First-principles data

M-phase (P21/c) ZrO2 (101) film with 8 layers of metal ions and vacuum on both sides, 2 H2O adsorbed on each surface per 42 Å² cell | one-shot HSE06 on r2SCAN+rVV10 orbitals and geometries (remark: not checked against measurements; sensitive to the arrangement of H; the k-mesh can miss a band edge) | electron affinity (from the bulk band edge, mean of both faces): 2.54 eV